| Formula | Space group | Case | Theory | Remark | Result |
|---|---|---|---|---|---|
| YAl3N4 | #8 | substitutional copper on the aluminum site (Cu_Al), chemically ordered alloy, 2a site, 4 N neighbors, mean bond length 1.96 Å | G₀W₀@r2SCAN + r2SCAN relaxation energies | less sure for a partly filled d or f shell; the host's gap may be too narrow; a doubtful quasiparticle; not converged with the cell's size; not checked against measurements | (0/1−) charge transition level above the VBM 1.03 eV |
| low-density a-InGaZnO4 (5.24 g/cm³) with interstitial O | - | local structure when q = 0: peroxide unit, one O bound to Ga/In at 1.86/2.18 Å, the other to Zn/In at 2.02/2.18 Å | hybrid DFT (HSE06) | a learned potential made the glass; not checked against measurements, and a related check on crystals missed; one site in one model | (0/2−) charge transition level above the VBM 1.59 eV |
| WSe2 (2H, freestanding monolayer, 4% biaxial tension) with Re in place of one W atom | - | - | r2SCAN+rVV10 | depends on the cell's size; such values missed their lab check | (1+/0) charge transition level above the VBM 0.61 eV; (1+/0) charge transition level below the CBM 0.51 eV; vacuum-referenced (+1/0) charge transition level -4.79 eV; (0/1−) charge transition level above the VBM 1.32 eV; (0/1−) charge transition level below the CBM -0.21 eV; vacuum-referenced (0/-1) charge transition level -4.08 eV |
| α-SnO | #129 | substitutional arsenic on the tin site (As_Sn) | DD-RSH-CAM + a hydrogenic model with r2SCAN's band mass | an unsure finite-size correction; the host's gap may be too wide; this method missed its lab check | (1+/0) charge transition level above the VBM 0.49 eV; (1+/0) charge transition level below the CBM 0.01 eV |
| tetragonal BaTiO3 | #99 | chromium at an interstitial site (Cr_i) | DD-RSH-CAM | the perfect host is probably unstable at 0 K; a lower state may be missing; less sure for a partly filled d or f shell; an unsure finite-size correction; this method missed its lab check | (6+/3+) charge transition level above the VBM 0.56 eV; (6+/3+) charge transition level below the CBM 3.79 eV |
| ordered InAs0.25P0.75 | #215 | substitutional silicon on the phosphorus site (Si_P), alloy with an ordered atomic arrangement | r2SCAN+rVV10 with HSE06 band edges | not converged with the cell's size; this method missed its lab check | (0/1−) charge transition level above the VBM 0.13 eV; (0/1−) charge transition level below the CBM 1.02 eV |
| c-BAs | - | arsenic antisite on the boron site (As_B), lowest formation energy configuration for each q | hybrid DFT (HSE06) | not checked against measurements | (1+/0) charge transition level above the VBM 1.27 eV; pressure coefficient of the (+1/0) charge transition level with respect to the valence band edge 1 meV/GPa; pressure derivative of the (+1/0) level depth below the conduction-band minimum -8 meV/GPa |
| wurtzite BeO | P63mc | interstitial Cl | DD-RSH-CAM | a lower state may be missing; the guest may have taken a host atom's site; the host's gap may be too wide; this method missed its lab check | (1+/1−) charge transition level above the VBM 6.27 eV; (1+/1−) charge transition level below the CBM 5.40 eV |
| ordered Sc0.125Al0.875N | #8 | substitutional chromium on the scandium site (Cr_Sc), alloy with an ordered atomic arrangement | r2SCAN with HSE06 band edges | less sure for a partly filled d or f shell; a charge may not be stable; the host's gap may be too narrow; this method missed its lab check | (1−/2−) charge transition level above the VBM 5.16 eV; (1−/2−) charge transition level below the CBM 0.19 eV |
| zinc-blende ZnS | - | zinc divacancy (V_Zn–V_Zn), lowest formation energy configuration for each q | hybrid DFT (HSE06) | the pair may not be bound; not checked against measurements | (2−/3−) charge transition level above the VBM 2.14 eV |
| monoclinic HfO2 | #14 | hydrogen–nitrogen complex (H_i–N_i), net spin moment: 1 μB for charge +3, 0 μB for charge +2, metastable defect configuration for charge +2 | hybrid DFT (HSE06) | the pair isn't bound at some charges | (3+/2+) charge transition level above the VBM 1.83 eV; (3+/2+) charge transition level below the CBM 3.89 eV |
| rutile SnO2 | #136 | substitutional nitrogen on the oxygen site (N_O) | hybrid DFT (HSE06) | the host's gap may be too narrow; not checked against measurements | (0/1−) charge transition level above the VBM 2.48 eV; (0/1−) charge transition level below the CBM 0.38 eV |